Simulation summary

r2SCAN+rVV10 run on cubic antiperovskite InMn3C finished: D(E) averaged from about 0.2 eV below to about 0.2 eV above EF = 0.416 states/eV per atom, spin polarisation in the vicinity of the Fermi level = -51.32 %, maximum site-projected spin moment = 3.399 Bohr magnetons
PBE+D3(BJ) run on WNbSSe3 [P3m1], -3% biaxial strain parallel to (0001) finished: out-of-plane strain normal to (0001) = 1.233 %